{"compound": "a-In-Zn-O (cation ratio In:Zn = 1:1)", "system": "O atom (neighbours In at 2.06 Å (which has 5 O), In at 2.14 Å (5 O), In at 2.19 Å (6 O); 3.16 Å from the defect) at an O vacancy (charge 0; the missing O was bonded to 3 In and 1 Zn; nearest metals In at 2.0 Å, In at 2.4 Å, Zn at 2.6 Å, In at 2.8 Å and Zn at 3.4 Å)", "method": "LAK on r2SCAN geometries", "remark": "such values missed their lab check; a learned potential made the glass", "C_Q(¹⁷O) [MHz]": 2.80, "asymmetry ηQ of the quadrupole coupling tensor": 0.35}
{"compound": "amorphous In-Ga-Zn-O (In:Ga:Zn = 1:3:2)", "system": "O atom (bonded to 1 In and 3 Zn; 3.70 Å from the defect) at interstitial H (charge +1; as a hydroxyl; nearest metals Zn at 2.5 Å, In at 2.7 Å, Zn at 2.8 Å, Ga at 3.0 Å and Zn at 3.0 Å)", "method": "r2SCAN meta-GGA", "remark": "not checked against measurements; a learned potential made the glass; without the cell's charged background, about 0.2 eV higher per unit of positive charge; with the core hole its sign may differ", "O 1s XPS binding energy shift (initial-state approximation) referenced to the mean of all O sites in the defect-free film [eV]": 0.19, "initial-state O 1s core-level binding energy shift relative to the same atom in the defect-free structure [eV]": 0.45}